First-principles data

Formula & System & Method & Remark & Quadrupole coupling C_Q of ⁶⁷Zn [MHz] & Field-gradient asymmetry η \\
\hline
a-In-Zn-O (cation ratio In:Zn = 1:3) & Zn atom (bonded to 4 O; 2.53 Å from the defect) at interstitial H (charge -1; as H on metal; nearest metals In at 1.8 Å, Zn at 2.5 Å, Zn at 2.6 Å, Zn at 2.7 Å and Zn at 3.2 Å) & r²SCAN & such values missed their lab check; a learned potential made the glass; usually not the lowest form at this charge & -16.2 & 0.86 \\